{"formula": "(01-12) facet of InF3", "case": "reaction In(acac)2* + F* + Hacac(g) → In(acac)3* + HF(g) at a top In atom (originally bonded to 6 F), 1.17 nm² cell", "xc": "ωB97M-V//r²SCAN+rVV10", "remark": "not checked against measurements; a state may be metastable; crowded by its periodic images", "reaction energy of the ligand's uptake [eV]": 0.76}
{"formula": "β-Ga2O3(010) slab with a fluorinated surface holding 11.6 F per nm²", "case": "reaction Ga(OH)2* + F* + H2O(g) → Ga(OH)3* + HF(g) at a top Ga atom (originally bonded to 3 F and 2 O), 1.37 nm² cell", "xc": "HSE06-D3(BJ)//r²SCAN+rVV10", "remark": "not checked against measurements; a state may be metastable; the surface is metastable, as it has a lower form", "reaction energy of the ligand's uptake [eV]": 0.10}